First-principles data

- zircon-type ScPO4 in I41/amd: r2SCAN (∂Eg/∂T)_V at 300 K -0.58 meV/K, electron-phonon zero-point renormalization of the band gap (fixed lattice) -716 meV, explicit electron-phonon contribution to the Eg shift at 300 K (zero-point plus thermal) -796 meV
- Ir2ZnS4 in Fd-3m: r2SCAN (∂Eg/∂T)_V at 300 K -0.34 meV/K, electron-phonon zero-point renormalization of the band gap (fixed lattice) -59 meV, explicit electron-phonon contribution to the Eg shift at 300 K (zero-point plus thermal) -126 meV
- beta-NaFeO2-type ZnGeN2: r2SCAN (∂Eg/∂T)_V at 300 K -0.29 meV/K, electron-phonon zero-point renormalization of the band gap (fixed lattice) -197 meV, explicit electron-phonon contribution to the Eg shift at 300 K (zero-point plus thermal) -242 meV
- ordered Ge0.25Si0.75 in P-4m2: r2SCAN thermal expansion contribution to the band gap temperature coefficient at 300 K 0.03 meV/K, band gap shift due to zero-point lattice expansion 12 meV, implicit (lattice dilation) shift of Eg at 300 K from its static-lattice value 16 meV
- Ga3AlO6 in R-3: r2SCAN rate of change of band-gap energy with temperature at 300 K -0.86 meV/K, zero-point renormalization of the band gap -619 meV, ΔEg at 300 K relative to the static-lattice gap -742 meV, Eg(300 K) − Eg(0 K) -123 meV, Tr(ε∞)/3 3.70
- ordered In0.25Al0.75As in P-43m: r2SCAN thermal expansion contribution to the band gap temperature coefficient at 300 K -0.07 meV/K, band gap shift due to zero-point lattice expansion -24 meV, implicit (lattice dilation) shift of Eg at 300 K from its static-lattice value -30 meV
- orthorhombic Ba2SiO4 in Pnma: r2SCAN thermal expansion contribution to the band gap temperature coefficient at 300 K -0.09 meV/K, band gap shift due to zero-point lattice expansion -17 meV, implicit (lattice dilation) shift of Eg at 300 K from its static-lattice value -37 meV
- LN-type SnZnO3: r2SCAN rate of change of band-gap energy with temperature at 300 K -0.81 meV/K, zero-point renormalization of the band gap -437 meV, ΔEg at 300 K relative to the static-lattice gap -574 meV, Eg(300 K) − Eg(0 K) -137 meV, Tr(ε∞)/3 4.30